- HfSiO4 in I41/amd, Al on Si's site next to Ti on Hf's site, charge +1, spin 1, about C1 symmetry: hybrid DFT (HSE06) net spin on all the Al atoms -0.01 electrons, net spin on all the Hf atoms -0.02 electrons, net spin on all the O atoms 2.07 electrons, net spin on all the Si atoms -0.01 electrons, net spin on all the Ti atoms -0.04 electrons
- the reactant complex of the gas-phase oxidative addition Cu(acac) + SiH2Cl2 → Cu(SiH2Cl)(acac)Cl, singlet; acac: acetylacetonate: r2SCAN-D4//ωB97X-D3(BJ) (remark: not checked against measurements) enthalpy at 298 K relative to the separated reactants -75.5 kJ/mol
- IrH(PF3)4(ads) → IrH(PF3)3(ads) + PF3(ads) on O-covered Ir(111), initial O coverage 5.0 atoms nm⁻², slab area 1.61 × 10⁻¹⁴ cm² per cell: harmonic transition-state theory on r2SCAN+rVV10//rev-vdW-DF2 (remark: the same calculation in rev-vdW-DF2 missed its lab check on clean surfaces' barriers; any barrier to entering the layer is left out; the saddle is mainly another motion than the bond's breaking; may be too fast, as any rise to the separated fragments isn't counted) log10 of the reaction probability per collision from the gas (300 °C, if the layer doesn't block it) -2.9
- a-InGaZnO4 (cooling rate 3 K/ps), free of defects: DFT (r2SCAN) (remark: such values missed their lab check; a learned potential made the glass) mean size of the quadrupole coupling C_Q of ¹⁷O (mean over 8 quenched samples) 3.64 MHz, mean size of the quadrupole coupling C_Q of ¹⁷O (lowest of 8 quenched samples) 3.33 MHz, mean size of the quadrupole coupling C_Q of ¹⁷O (highest of 8 quenched samples) 3.84 MHz, scatter (1σ) of the mean size of the quadrupole coupling C_Q of ¹⁷O (over 8 quenched samples) 0.15 MHz, mean size of the quadrupole coupling C_Q of ⁶⁷Zn (mean over 8 quenched samples) 21.6 MHz, mean size of the quadrupole coupling C_Q of ⁶⁷Zn (lowest of 8 quenched samples) 20.6 MHz
- B1 MgO, Ga_Mg–Ga_Mg complex, charge -1, spin 1/2, about C2h symmetry, nucleus: Mg with 6 O at 2.07 to 2.12 Å, 4.23 Å from the atom with the most spin, mean of 2 alike: DD-PBE0 on HSE06 geometries (remark: this charge is never the stable one; the isotropic part lacks core polarization) isotropic ²⁵Mg hyperfine coupling a -2.42 MHz, axial ²⁵Mg hyperfine coupling b (A∥ = a + 2b) -0.19 MHz
- non-crystalline In-Ga oxide of metal composition In:Ga = 1:2, O atom (bonded to 1 In and 3 Ga; 2.57 Å from the defect) at an O vacancy (charge 0; the missing O was bonded to 1 In and 2 Ga; nearest metals Ga at 1.2 Å, In at 2.2 Å, Ga at 2.6 Å, Ga at 2.8 Å and Ga at 3.5 Å): DFT (r2SCAN) (remark: such values missed their lab check; a learned potential made the glass) quadrupole coupling C_Q of ¹⁷O 2.66 MHz, field-gradient asymmetry η 0.52
- wurtzite GaN in P63mc, F_N–Ca_Ga complex, charge +1, Cs symmetry, local vibrational mode: the only one, mainly a stretch of Ca-F, in a phonon gap: DFT (r2SCAN) share of the mode's kinetic energy (on the defect's F) 0.63, share of the mode's kinetic energy (on a Ca 2.21 Å from the defect's F) 0.30, angle of the motion from the c axis (for the defect's F) 74 degrees
- m-HfO2, N_i–Nb_Hf complex, charge +1, spin 1/2, about C1 symmetry, nucleus: O with 1 Nb at 1.98 Å and 2 Hf at 2.10 to 2.14 Å, 2.9 Å from the atom with the most spin: r2SCAN on HSE06 geometries (remark: this charge is never the stable one; in a test radical the isotropic part was over 25% off the all-electron value) isotropic ¹⁷O hyperfine coupling a -4.68 MHz, axial ¹⁷O hyperfine coupling b (A∥ = a + 2b) -3.01 MHz
- baddeleyite (ZrO2), Ta_Zr–Sr_Zr complex, charge -2, spin 1/2, about C1 symmetry, nucleus: Zr with 7 O at 1.99 to 2.32 Å, 3.92 Å from the atom with the most spin: DD-PBE0 on HSE06 geometries net spin on the atom (in its Voronoi cell) 0.035 electrons
- bare Si0.5Ge0.5(100) slab with surface dimers buckled in a p(2 × 2) pattern, P atom (bonded to 3 H, and to Si of the surface) of intact adsorbed PH3, θ = 0.82 nm⁻²: r2SCAN ΔSCF on r2SCAN+rVV10 geometries (remark: not checked against measurements; one random arrangement of the alloy) core-level P 2p3/2 binding-energy shift (relative to P bonded to 3 H in gaseous PH3) -0.23 eV, initial-state part of the P 2p3/2 shift (relative to P bonded to 3 H in gaseous PH3) 2.67 eV, final-state (screening) part of the P 2p3/2 shift (relative to P bonded to 3 H in gaseous PH3) -2.90 eV
- Ru(0001)-(2×2) with 0.25 ML of O in hcp sites, Si atom (in Cl3Si; bonded to 3 Cl, and to O of the surface) of the adsorbed product of the step Si2Cl6 → SiCl3* + SiCl3* (SiCl3 = trichlorosilyl), θ = 0.99 nm⁻²: r2SCAN on r2SCAN+rVV10 geometries (remark: the product may have lower forms) Bader charge of Si (ground state) 2.96 e, Bader charge of Si (with the core hole, counting its charge) 2.42 e, adsorbate's gain of Bader electrons with the core hole (which overstates the charge transfer) 0.83
- SiH2(NHtBu)2 adsorbed on hydroxylated rutile SnO2(110), with 4.7 terminal OH and 4.7 bridging OH per nm², coverage 0.58 per nm², intact: ωB97M-V//r2SCAN+rVV10 (remark: not checked against measurements; depends on the slab's thickness; at best metastable, as a reacted form is lower in r2SCAN+rVV10) adsorption energy (negative if bound) -0.93 eV
- reaction Al(CH3CH(CH2)CH3)2I* → Al(CH3CH(CH2)CH3)2* + I* on Al-terminated D023-ZrAl3(110): optB88-vdW//rev-vdW-DF2 (remark: this method puts whole depositions too far uphill) reaction energy (each species adsorbed separately) -0.36 eV
- F⁻-induced Si–Si bond scission in the silicon model cluster SiH2(SiH3)–SiH3 in water, no explicit water beyond the model, etchant concentration 1 mol·L⁻¹, associative mechanism: PBE0-D3(BJ)/SMD//B3LYP-D4 (remark: this method missed its lab check; rough, as its top isn't a saddle; with so few waters the barrier may be far off) Gibbs energy barrier at 25 °C (largest rise from the reactants or any minimum reached first) 62.0 kJ/mol, log10 of the Eyring rate per bond in s⁻¹ (25 °C, 1 mol/L of etchant) 1.9
- (0001) surface of β-Si3N4 covered with NH2 (6.0 nm⁻²) and NH (6.0 nm⁻²), reaction N-ZrCl(NH2)2* + NH3 → N-Zr(NH2)3* + HCl (co-reactant's ligand exchange; following N-H* + ZrCl4 → N-ZrCl3* + HCl and then N-ZrCl3* + NH3 → N-ZrCl2(NH2)* + HCl and then N-ZrCl2(NH2)* + NH3 → N-ZrCl(NH2)2* + HCl; the grafted Zr is bonded to one N and three NH2 of the surface), simulation box cross-sectional area: 1.50 nm2: transition-state theory on r2SCAN+rVV10 (remark: this method missed its lab check on barriers; the products lie above the transition state) log10 of the rate of crossing the barrier in s⁻¹ (from the gas at 1 Torr, per free site, 100 °C) -2.1, log10 of the rate of crossing the barrier in s⁻¹ (from the gas at 1 Torr, per free site, 200 °C) -1.1, log10 of the rate of crossing the barrier in s⁻¹ (from the gas at 1 Torr, per free site, 300 °C) -0.4, log10 of the rate of crossing the barrier in s⁻¹ (from the gas at 1 Torr, per free site, 400 °C) 0.1, log10 of the rate constant of crossing the barrier in s⁻¹ (from the adsorbed state, 100 °C) 1.6, log10 of the rate constant of crossing the barrier in s⁻¹ (from the adsorbed state, 200 °C) 3.7
- amorphous InGaZnO_x (In/Ga/Zn molar ratio 1/4/1), Zn atom (bonded to 4 O at 1.88 to 2.10 Å), melt-quench model no. 3, without defects: r2SCAN with semicore states (remark: such values missed their lab check; a learned potential made the glass) quadrupole coupling C_Q of ⁶⁷Zn 23.5 MHz
- first intermediate in the aqueous cleavage of the Si-O bond of SiF3-OSiF3 (a cluster model of SiO2) by water (helped by H3PO4), 3 further explicit waters, etchant at 1 mol/L, associative path; at this point: adduct: B3LYP-D4/C-PCM Si-O distance (bond to the leaving group) 1.659 Å
- pristine β-Ga2O3(010), etch step (*F)(*O)2(*OH)GaF2 → the surface without it + GaF3(g) (GaF3 leaving; once the site has reacted with 3 HF), simulation box with 1.37 nm² in-plane area: r2SCAN+rVV10 (remark: other bonds change too; the surface is metastable, as it has a lower form) zero-point correction to the reaction energy (to the separated products) 0.00 eV
- gas-phase abstraction Mo((CH3)3CN)2(N(CH3)2)2 + CH3 → Mo((CH3)3CN)2(CH3NCH2)(N(CH3)2) + CH4: transition-state theory with Eckart tunneling on r2SCAN-D4//ωB97X-D3(BJ) (remark: not checked against measurements) log10 of the rate constant in cm³ molecule⁻¹ s⁻¹ (100 °C, high-pressure limit) -15.5, log10 of the rate constant in cm³ molecule⁻¹ s⁻¹ (200 °C, high-pressure limit) -15.1, log10 of the rate constant in cm³ molecule⁻¹ s⁻¹ (300 °C, high-pressure limit) -14.8, log10 of the rate constant in cm³ molecule⁻¹ s⁻¹ (400 °C, high-pressure limit) -14.6
- gaseous Cr(CO)4(SMe2), name: tetracarbonyl(dimethyl sulfide)chromium: PBE0-D3(BJ)//ωB97X-D3(BJ) (remark: not checked against measurements; the double hybrid and the other functionals disagree; a ground state's spin is unsure) adiabatic ionization energy 7.00 eV
- initially bare Pd(111), after adsorbing 1.3 Cl per nm², 0.79 nm² cell: r2SCAN+rVV10 (remark: its electronic state is in doubt; r2SCAN+rVV10's magnetism here may be an artefact) number of broken back bonds in the cell 0
- amorphous InGaZnO_x (In/Ga/Zn molar ratio 5/1/6), O atom (bonded to 3 In and 1 Ga; 3.33 Å from the defect) at interstitial H (charge -1; as a hydroxyl; nearest metals Zn at 2.5 Å, Zn at 2.6 Å, Ga at 2.6 Å, Zn at 2.7 Å and Zn at 3.0 Å): LAK on r2SCAN geometries (remark: such values missed their lab check; a learned potential made the glass; it may ionize in a larger cell; metals trap two of the electrons, and in HSE06 such forms are almost never as stable as charge +1; includes a lasting rearrangement of the glass; the sign means little, as η is near 1) quadrupole coupling C_Q of ¹⁷O 2.92 MHz
- amorphous InGaZnO_x (In/Ga/Zn molar ratio 2/3/1), O atom (bonded to 2 In and 1 Ga; 2.68 Å from the defect) at interstitial H (charge +1; as a hydroxyl; nearest metals Ga at 2.4 Å, Ga at 2.7 Å, Ga at 2.7 Å, Ga at 3.4 Å and In at 3.5 Å): HSE06 on r2SCAN geometries (remark: such values missed their lab check; a learned potential made the glass) quadrupole coupling C_Q of ¹⁷O 4.61 MHz
- vacancy on a Si site near the interface of pseudomorphic Si on Si0.75Ge0.25(001), in Si0.75Ge0.25, 2.1 Å from interface 1, bonded to 4 Si atoms: hybrid DFT (HSE06) (remark: one site in one model; a nearby site is lower; a lower state of another sort isn't counted; this method missed its lab check) transition level above valence band of Si0.75Ge0.25 (+1/0) 0.04 eV, transition level below conduction band of Si0.75Ge0.25 (+1/0) 0.97 eV, transition level above valence band of Si (+1/0) 0.20 eV, transition level below conduction band of Si (+1/0) 0.78 eV, transition level above valence band of Si0.75Ge0.25 (0/-1) 0.48 eV, transition level below conduction band of Si0.75Ge0.25 (0/-1) 0.53 eV
- AlCl3* → AlCl2* + Cl* on the Al-terminated Ni2Al3(10-11) surface: RPBE//rev-vdW-DF2 (remark: this method puts whole depositions too far uphill) reaction energy (each species adsorbed separately) -0.02 eV
- H loss from adsorbed SiH4 to give SiH3* and H* on the Co/Si termination of CoSi(100) after preadsorption of 4.3 PF3/nm², slab area 1.17 × 10⁻¹⁴ cm² per cell: optB88-vdW//rev-vdW-DF2 (remark: the same calculation in rev-vdW-DF2 missed its lab check on clean surfaces' barriers; the clean surface's value is doubtful) energy of the transition state less that on the clean surface, both relative to the gas 0.03 eV
- cubic NiSi2 (nickel silicide) in Fm-3m, Cu randomly substituted for Si, defect-to-lattice-site ratio 12.1:100, corresponding to 18% of the silicon positions: DFT-PBEsol shortest distance from Cu to the nearest Cu 2.60 Å, shortest distance from Cu to the nearest Ni 2.32 Å, shortest distance from Cu to the nearest Si 2.46 Å, shortest distance from Ni to the nearest Ni 3.54 Å, shortest distance from Ni to the nearest Si 2.21 Å, shortest distance from Si to the nearest Si 2.57 Å
- gas-phase dissociative ionization e⁻ + VCp(OH) → V(OH)⁺ + Cp + 2 e⁻: B2GP-PLYP-D3(BJ)//ωB97X-D3(BJ) (remark: not checked against measurements) thermochemical threshold energy at 0 K 11.42 eV
- Au in Fm-3m, Cl trapped at a vacancy: r2SCAN+rVV10 on rescaled r2SCAN geometries (remark: not checked against measurements; the small cell strains the interstitial, raising its energy) log10 of the vacancies per host atom needed to trap half of the Cl (100 °C) -37.2, log10 of the vacancies per host atom needed to trap half of the Cl (400 °C) -20.8, log10 of the vacancies per host atom needed to trap half of the Cl (800 °C) -13.2
- non-crystalline Na2Si2O5, reaction Si-O + HF → Si-F + H-O of one molecule with one Si-O bond, after reaction at a typical 1.67 Å bond between the Si under attack (4 O neighbors) and the leaving O (2 Si neighbors, bond angle 128°): r2SCAN+rVV10 (remark: a learned potential made the glass; other bonds change too) Bader charge of the attacked Si 3.24 e, Bader charge of the leaving O -1.48 e, Bader charge of the molecule's F -0.88 e, Bader charge of the transferred H 0.65 e
- reactant complex (RC) for the ligand-exchange reaction PtHF5 + BH3 → PtH2F4 + BH2F in the gas phase, 2S+1 = 3: r2SCAN-D4//ωB97X-D3(BJ) (remark: not checked against measurements; a species has a lower, rearranged form; strong spin-orbit coupling is left out) enthalpy at 298 K relative to the separated reactants -274.1 kJ/mol
- reaction 2 MoOCl4(g) + Si2H6(g) → MoSi2(s) + MoO2Cl2(g) + 3 Cl2(g) + 3 H2(g): ωB97M(2) with measured sublimation enthalpies and rev-vdW-DF2's formation energy of the solid (remark: the same calculation in ωB97M-V missed its lab check) reaction enthalpy at 298 K 3.39 eV